DFT results

Q: What does r2SCAN+rVV10 give for the ligand transfer F* + Hhfac → hfac* + HF, which hands hfac to a top Al atom (originally bonded to 6 F) on α-AlF3(01-12) at its sixfold site (1.92 nm² cell)?
A: The new oxygen–aluminum bond length in the product is 1.79 Å.

Q: What does r2SCAN give for an In atom (with a share of the trapped electrons; neighbours O at 2.10, 2.14, 2.17 and 2.18 Å; nearest metal Zn at 2.79 Å; 4.47 Å from the defect) at interstitial H (charge -1; as a hydroxyl; nearest metals Zn at 2.3 Å, Zn at 2.3 Å, In at 2.5 Å, Zn at 2.6 Å and Zn at 2.6 Å) in a-InZnO (In:Zn = 1:5) (remark: such values missed their lab check, which had only other elements; a learned potential made the glass; it may ionize in a larger cell; metals trap two of the electrons, and in HSE06 such forms are almost never as stable as charge +1; includes a lasting rearrangement of the glass; the sign means little, as η is near 1)?
A: The C_Q(¹¹⁵In) is 115 MHz and the asymmetry parameter of the nuclear quadrupole interaction is 0.74.

Task: estimate the r2SCAN result for an In atom (bonded to 5 O and 1 H; to 5 O without the defect; 2.05 Å from the defect) at interstitial H (charge -1; as H on metal; nearest metals Zn at 1.7 Å, In at 2.1 Å, Zn at 2.3 Å, Ga at 2.6 Å and In at 3.2 Å) in amorphous InGaZnO_x (In/Ga/Zn molar ratio 1/1/2) (remark: not checked against measurements; a learned potential made the glass; usually not the lowest form at this charge; without the cell's charged background, about 0.2 eV higher per unit of positive charge; with the core hole its sign may differ).
Answer: initial-state In 1s core-level binding energy shift relative to the In average in the defect-free film -0.14 eV and In 1s binding energy shift in the initial-state approximation, relative to the same atom without the defect -0.28 eV

Q: What does rev-vdW-DF2 give for SiH3/CoSi2(111) (Si termination, PF3 precoverage 1.8 nm⁻²) (slab cell with a surface area of 1.12 nm²) (remark: this method missed its lab check on clean surfaces)?
A: The ΔE_f [SiH4(g)/H2(g) reference] is -0.83 eV and the change in adsorbate binding energy from the clean surface (positive = weakened, negative = strengthened) is 0.05 eV.

Task: estimate the PBE0-D3(BJ)//ωB97X-D3(BJ) result for the gas-phase dissociative electron attachment e⁻ + TeMe(vinyl) → Te(vinyl)⁻ + CH3 (remark: not checked against measurements).
Answer: thermochemical onset at 0 K 0.32 eV

Task: estimate the rev-vdW-DF2//r2SCAN+rVV10 result for the reaction [C6H6N]* + Hf(NO3)4 → NO3* + [C6H6N]Hf(NO3)3 at a full inhibitor layer of aniline (bound by aniline → C6H6N* + ½ H2; 5.4 per nm²), less one molecule per cell, on bare Cu(111) (1.48 nm² cell) (remark: not checked against measurements; a higher saddle may lie on the way; a surface atom is drawn up, over an unknown barrier; an unconfirmed saddle).
Answer: ΔE_TS (vs. separated reactants) 2.35 eV and activation barrier from the adsorbed state 2.80 eV

Task: estimate the transition-state theory on PBE0-D3(BJ) result for the gas-phase reaction PH2F → PH + HF (remark: not checked against measurements; the products need a change of spin).
Answer: lg(k∞/s⁻¹) at T = 200 °C -20.0, lg(k∞/s⁻¹) at T = 300 °C -14.0 and lg(k∞/s⁻¹) at T = 400 °C -9.8

Task: estimate the G₀W₀@r2SCAN + r2SCAN relaxation energies result for interstitial Ni in YAl3N4 [Cm] (an ordered alloy) (remark: a lower state may be missing; less sure for a partly filled d or f shell; the host's gap may be too narrow; not converged with the cell's size; not checked against measurements).
Answer: (+1/0) level relative to the valence band maximum 2.12 eV